Ru(0001) surface with a 1/4 ML p(2×2) oxygen adlayer in hcp hollow sites, intact adsorbed Si(nPr)Cl3, 0.99 nm⁻² coverage | r²SCAN on r²SCAN+rVV10 geometries (remark: at best metastable, as a reacted form is lower) | work function (WF) of the surface with the adsorbed species 4.56 eV
bare Mo(110) surface, intact adsorbed SiCl4, 0.89 nm⁻² coverage | r²SCAN on r²SCAN+rVV10 geometries (remark: at best metastable, as a reacted form is lower) | work function (WF) of the surface with the adsorbed species 3.78 eV
bare Ir(111) surface, reacted SiH(NMe2)3 (split into C6H18N3Si (on Ir) and H (on Ir)), 0.98 nm⁻² coverage | r²SCAN on r²SCAN+rVV10 geometries (remark: other products may be lower) | work function (WF) of the surface with the adsorbed species 3.59 eV
bare Rh(111) surface, intact adsorbed O2, 1.01 nm⁻² coverage | r²SCAN on r²SCAN+rVV10 geometries | work function (WF) of the surface with the adsorbed species 5.48 eV
clean C54-TiSi₂(001) slab, intact adsorbed GaMe3, 0.64 nm⁻² coverage | r²SCAN on r²SCAN+rVV10 geometries (remark: the thin slab distorts; the surface is metastable, as it has a lower form; at best metastable, as a reacted form is lower) | work function (WF) of the surface with the adsorbed species 3.76 eV
bare, unpassivated NiSi(010) (space group No. 62, Pnma setting, b shortest), intact adsorbed AlH3(NMe3), 0.89 nm⁻² coverage | r²SCAN on r²SCAN+rVV10 geometries (remark: the thin slab distorts; the surface is metastable, as it has a lower form; at best metastable, as a reacted form is lower) | work function (WF) of the surface with the adsorbed species 2.66 eV
bare Cu(111) surface, intact adsorbed OH, 1.14 nm⁻² coverage | r²SCAN on r²SCAN+rVV10 geometries | work function (WF) of the surface with the adsorbed species 4.40 eV